DFT results

At the DFT (LDA) level, In in R-3m, rhombohedral shows a highest zone-center phonon frequency of the computed cell of 153.3 1/cm.
At the PET-OMat-S (machine-learned potential) level, Ta2VC3 in C2/m, monoclinic (C2/m order) shows a highest zone-center phonon frequency of the computed cell of 733.7 1/cm and an energy relative to the ordered Immm structure of 1.549 meV atom⁻¹.